[PBEsol] CsInP2S6 [Imm2, orthorhombic]: volume per atom = 26.4 Å³/atom
[PET-OMat-S (machine-learned potential)] ScInAl2N4 [P2/m, monoclinic], +1% equibiaxial strain in (001): volume per atom = 10.5 Å³/atom
[PBE+D3] GaAl2Sb3 [P3m1, trigonal]: volume per atom = 29.7 Å³/atom
[PET-OMat-S (machine-learned potential)] RbGaTe2 [P63/mmc]: volume per atom = 33.8 Å³/atom
[vdW-DF2] Ti4CrN5 [Immm, orthorhombic]: volume per atom = 10.1 Å³/atom
[PBEsol] HfZr2TiO8 [Pm, monoclinic], +2.4% equibiaxial strain in (001): volume per atom = 11.4 Å³/atom
[r²SCAN] ZnCdGaIn3O8 [R3m, rhombohedral]: volume per atom = 12.7 Å³/atom
[PBE] Sc3InN4 [C2/m, monoclinic], C2/m ordering, 46% unlike pairs: volume per atom = 11.9 Å³/atom
[MACE-MPA-0 (machine-learned potential)] Gd3CeO4 [Amm2], at 15 GPa: volume per atom = 17.0 Å³/atom
[PBE+U] Gd2Co3Si5 [Ibam, orthorhombic]: volume per atom = 15.1 Å³/atom
[PBE] TaTiO4 [Cmmm, orthorhombic], -1.5% equibiaxial strain in (100): volume per atom = 11.2 Å³/atom
[GFN1-xTB (tight binding)] SnSi5C6 [C2, monoclinic], at 5 GPa: volume per atom = 11.3 Å³/atom